DFT results

Q: What does harmonic transition-state theory on r2SCAN+rVV10//rev-vdW-DF2 give for the reaction cyclo[CH(SiCl)CHCHCHCH]* → (Cp)* + SiCl* on Si-terminated ZrSi2(021) (axes c < a < b) (remark: the same calculation in rev-vdW-DF2 missed its lab check on barriers)?
A: The 200 °C forward rate constant, log10(k/s⁻¹) is 10.0, the 300 °C forward rate constant, log10(k/s⁻¹) is 10.7, the 400 °C forward rate constant, log10(k/s⁻¹) is 11.2 and the log10 of the site-normalized backward rate constant in s⁻¹ at unit coverages, 300 °C is 4.4.

Q: What does transition-state theory on rev-vdW-DF2//r2SCAN+rVV10 give for dichlorobis(cyclopentadienyl)hafnium adsorbed on a full inhibitor layer of acetic acid (bound by AcOH + OH* → C2H3O2* + H2O; 6.7 per nm²) on a-HfO<sub>2</sub> (6.7 OH/nm²) (1.19 nm² cell, gas at 10 Pa) (remark: not checked against measurements; one patch of a glass that a learned potential made; with estimated vibrations)?
A: The log10(equilibrium coverage) of the molecularly adsorbed species at 250 °C, as a fraction of sites and with reactions neglected is -6.7.

Task: estimate the r2SCAN on r2SCAN+rVV10 geometries result for a Si atom (in a molecule with no bond to the surface; bonded to 2 H and 2 N) of intact adsorbed SiH2(NHtBu)2 on a-SiO<sub>2</sub> (4.1 OH/nm²) (coverage 0.69 per nm²) (remark: one small patch, and a learned potential made the glass; the surface is metastable, as it has a lower form).
Answer: Bader atomic charge q(Si) in the electronic ground state 2.87 e, Q<sub>Bader</sub> of Si (final state, incl. core-hole charge) 2.42 e and screening electrons gained by the adsorbate with the core hole (Bader count, which overstates charge transfer) 0.08

Q: What does ωB97M-V//ωB97X-D3(BJ) give for gaseous SbH2Cl (name: chlorodihydridoantimony)?
A: The Sb 5p component of the MO hosting the attached electron after geometry relaxation of the anion is 73 %, the Cl 3p component of the MO hosting the attached electron after geometry relaxation of the anion is 22 % and the r<sub>rms</sub> of the extra electron's orbital in the relaxed anion is 2.2 Å.

Task: estimate the TASK result for an O vacancy with added 2 H near the interface of amorphous Al2O3 on β-Ga2O3(-201) (1.1 Å into the β-Ga2O3 from interface 1) (remark: one site in one model; a metastable level in HSE06; the passivant doesn't stay bonded at the defect; includes a wider rearrangement of the stack; the same calculation in HSE06 missed its lab check).
Answer: thermodynamic transition level ε(+4/+3) relative to the β-Ga<sub>2</sub>O<sub>3</sub> VBM 1.92 eV and thermodynamic transition level ε(+3/+2) relative to the β-Ga<sub>2</sub>O<sub>3</sub> VBM 0.73 eV

Task: estimate the r2SCAN result for a freestanding [001]-oriented nanowire, 0.47 nm in diameter, of NiSi in Pnma, No. 62 (8 atoms per repeat, as Ni4Si4) (remark: magnetic here, unlike the bulk, perhaps spuriously).
Answer: mean relative bond-length change Δd/d<sub>0</sub> on relaxing the ideal bulk-truncated structure -4.0 % and maximum wire width measured from nucleus to nucleus 3.4 Å

Task: estimate the LDA on r2SCAN+rVV10 geometries result for a free-standing (100) film of 8 cation layers cut from tetragonal (P42/nmc) Hf0.5Zr0.5O2 (indexed on a 3.6 × 3.6 × 5.2 Å cell, Hf and Zr in alternate planes, with 2 H2O taken up on each face per 37 Å² cell) (remark: not checked against measurements).
Answer: formation energy relative to monoclinic P21/c bulk and gas-phase H<sub>2</sub>O at 0 K 89.7 meV per cation and parent-crystal ΔE vs. bulk monoclinic (P21/c) 84.5 meV per cation

Task: estimate the r2SCAN-D4//ωB97X-D3(BJ) result for gaseous SiCl3I (name: trichloroiodosilane) (remark: not checked against measurements).
Answer: adiabatic electron affinity (AEA) 1.35 eV and vertical detachment energy of the anion 2.81 eV